At the transition-state theory on r²SCAN+rVV10 level, the reaction C4H7O2* + H* → C3H8 + CO2* at a full inhibitor layer of butanoic acid (bound by nPrCOOH + OH* → C4H7O2* + H2O; 3.4 per nm²) on OH-terminated amorphous SiO₂ (4.1 OH nm⁻²) (slab cell with a surface area of 1.45 nm²) (remark: this method missed its lab check on layers' densities and losses; a higher saddle may lie on the way; one patch of a glass that a learned potential made; the loss may only thin the layer; the slab has a lower form; with estimated vibrations) shows a log10 of the net rate per site in s⁻¹, ignoring competing reactions (150 °C) of -28.6, a log10 of the net rate per site in s⁻¹, ignoring competing reactions (250 °C) of -20.5, a log10 of the net rate per site in s⁻¹, ignoring competing reactions (350 °C) of -15.1 and a log10 of the net rate per site in s⁻¹, ignoring competing reactions (450 °C) of -11.1.